Calculated properties

Within DFT (r2SCAN), Ag2Cr2Se6Ti (P-31m) is found to have a volume of 21.1 Å³ per atom. Ga2MgNi2Y (P-3m1) was studied in SevenNet-l3i5 (machine-learned potential), where its volume equals 16.9 Å³ per atom. Within SevenNet-0 (machine-learned potential), MnFe3PtNi3 (Cm) (remark: not the ground state) is found to have a volume of 11.8 Å³ per atom. Within MACE-MPA-0 (machine-learned potential), As2GaIn3Sb2 (Pmm2) is found to have a volume of 31.3 Å³ per atom. Within TM, antiperovskite Fe3NPt is found to have a volume of 11.2 Å³ per atom. Ca4AgAu3Pb8 (I-42m) was studied in PET-OMat-S (machine-learned potential) (remark: doubtful: it relaxed to a cell whose proportions differ from the given one's by over 8%), where its volume equals 27.3 Å³ per atom. GeHfV (P4/nmm) was studied in PET-MAD-S 1.6 (machine-learned potential), where its volume equals 16.5 Å³ per atom. Ag2NbO6Ta (P4/mmm) was studied in r²SCAN+rVV10, where its volume equals 12.3 Å³ per atom.